DFT results

At the DFT-HSE06 level, Ga incorporated on the In sublattice (GaIn) in tetragonal InNb3 in P4/mmm (1 of 8 replaced) shows a substitution energy of -0.4 eV.